First-principles data

According to r2SCAN with the gap of HSE06, with independent particles, Ba2SrTeO6 in C2/m has a film k at 193 nm of 0.16 and a real part of the film's complex refractive index at 193 nm of 2.40. According to HSE06+D3, MoTeSe in P-3m1 has a calculated bandgap of 0.7 eV. At the DFT (r2SCAN) level, a (131)-oriented monoclinic Y6N5 surface in C2/m, No. 12 shows a surface energy γ of 1.1 J m⁻². According to hybrid DFT (HSE06), orthorhombic AgZnGaTe3 in C222_1, No. 20 has a magnetic moment of 0.0 μ_B/atom. At the DFT (r2SCAN) level, NaCl-type HfC shows a resistivity ρ at 300 K of 13 uOhm cm. Experiment gives it a resistivity of 37 μΩ cm (298 K). According to G₀W₀@PBEsol, L12 Cu3Au (start: PBEsol) has a G0W0/PBEsol hot-electron lifetime at 2 eV of 13.3 fs, a hot-electron inelastic scattering length at 2 eV by G0W0 starting from PBEsol of 18.2 nm, a hole lifetime at 2 eV (G0W0 on PBEsol) of 16.6 fs, a hole λ_inel (2 eV, G₀W₀ on PBEsol) of 3.22 nm and a hot-electron inelastic scattering length at 5 eV by G0W0 starting from PBEsol of 3.3 nm. According to DFT (r2SCAN), cubic Ca4Ru6O19 in I23, No. 197 (nonmagnetic calculation) has a theoretical density of 4.85 g cm⁻³, a cohesive energy per atom of 5.11 eV per atom and a density of states at the Fermi level of 0.384 per eV per atom. At the r2SCAN+U level, cubic Cu6CrO8Br in Fm-3m, No. 225 (remark: the magnetic order is undecided) shows a magnetic moment of 0.2 μ_B/atom. At the DFT (r2SCAN) level, a (100)-oriented cubic RbPt4Sn12 surface in Im-3, No. 204 shows a work function φ of 4.0 eV. At the Boltzmann equation in PBEsol level, chalcopyrite BeSnAs2 (temperature: 300) shows an average phonon thermal conductivity at room temperature from Boltzmann transport with the PBEsol functional of 23.01 W/m-K, a lattice thermal conductivity along the least conductive direction at room temperature (BTE, PBEsol) of 20.58 W/m-K, a PBEsol-BTE phonon thermal conductivity anisotropy factor (maximum/minimum) at room temperature of 1.18, a phonon ⟨Γ/ω⟩ at room temperature (PBEsol, BTE) of 0.33 % and a relative contribution of phonon coherences to the lattice thermal conductivity at room temperature (BTE, PBEsol) of 0.40 %. According to hybrid DFT (HSE06), monoclinic BaSnI4 in P2/c, No. 13 has a calculated min. direct gap of 3.22 eV, a theoretical density of 4.67 g cm⁻³ and an energy above the convex hull of competing phases of 25 meV per atom. According to r2SCAN+U with independent particles and HSE06's gap, where absorption reaches 1 per μm, triclinic CuV2O6 in P-1, No. 2 (gap: HSE06, wavelength: 589, thickness: 500) (remark: by direct transitions alone, 0.41 eV above the indirect gap) has an absorption onset (α = 1 μm⁻¹) of 3.74 eV. At the DFT (r2SCAN) level, monoclinic Zr6C2N in C2/m, No. 12 shows a formation enthalpy of -0.9 eV per atom. At the DFT (r2SCAN) level, Sr2MgGe3 in Pnma shows a magnetic moment of 0.0 μ_B/atom. According to HSE06 with spin-orbit coupling, rhombohedral Bi2Sb2S3 in R-3m, No. 166 has an E_inv (HSE06, negative for inverted bands) of -1.44 eV, a bandgap calculated using HSE06 with SOC of 0.13 eV and a topologically nontrivial band gap calculated with HSE06 of 0.13 eV. According to DD-r2SCANH with spin-orbit coupling, orthorhombic perovskite YInO3 has an offset of the lowest direct gap above the band gap computed with DD-r²SCANH of 0.00 eV. At the AMSET without the carriers' screening of phonons (r2SCAN's bands fitted to HSE06's, with spin-orbit coupling) level, MgZn4Se5 in I-4 (temperature: 900, bands: hse06, carriers: electrons, doping: 19) shows an AMSET-calculated electron mobility μe at 900 K of 71 cm2/V·s, an electron drift mobility along the second-best axis at T = 900 K from AMSET of 71 cm2/V·s, a relative contribution of polar optical phonons to electron scattering in the pure crystal at 900 K of 95 %, an inverse electron lifetime due to polar phonons in the impurity-free crystal at 900 K of 133.8 per ps, an electron mobility at n = 10¹⁹ cm⁻³ and 900 K (AMSET) of 60 cm2/V·s and an electrical conductivity at an electron concentration of 10¹⁹ cm⁻³ and 900 K (AMSET) of 95 S/cm. According to r2SCAN+U, tetragonal NiFe2O4 in P4_122, No. 91 (temperature: 300) has a four-phonon scattering fraction for heat-carrying modes at room temperature from the Boltzmann transport equation with r2SCAN+U of 3.5 %, a MFP above which phonons contribute half of κL at room temperature from the Boltzmann transport equation with r²SCAN+U of 223.0 nm and a gain in phonon thermal conductivity at room temperature with a single isotope per element (r2SCAN with a Hubbard U) of 0.9 %. According to Boltzmann transport with scattering in proportion to the density of states (r2SCAN's bands fitted to HSE06's, with spin-orbit coupling), orthorhombic Na2AuSb in Cmcm, No. 63 (temperature: 600, bands: hse06, doping: 19) has a thermoelectric power for 10¹⁹ electrons/cm³ at 600 K in the DOS scattering model of -226 μV K⁻¹ and a thermopower at 600 K for 10¹⁹ cm⁻³ hole doping with a scattering rate proportional to the density of states of 237 μV K⁻¹. At the r2SCAN+rVV10 level, monoclinic HgIn4Te2Se in P2/m, No. 10 shows a theoretical density of 7.46 g cm⁻³, an energy above the convex hull of competing phases of 48 meV per atom, a cohesive energy per atom of 2.72 eV per atom and a density of states at the Fermi level of 0.37 per eV per atom. At the DFT (r2SCAN) level, monoclinic ReMn3As4 in Pm, No. 6 shows a theoretical density of 8.05 g cm⁻³, an energy above the convex hull of competing phases of 77 meV per atom, a cohesive energy per atom of 3.87 eV per atom and a density of states at the Fermi level of 0.27 per eV per atom. According to DFT (r2SCAN), orthorhombic HfZrC in Imma, No. 74 has a modulus of rigidity of 77 GPa and a Young's modulus E of 196 GPa. According to PBE0, orthorhombic Sr2Al6O11 in Pnnm, No. 58 has a calculated bandgap of 6.7 eV. According to r2SCAN+rVV10, orthorhombic Ca4GaSn3 in Pmm2, No. 25 has a K0 of 44 GPa.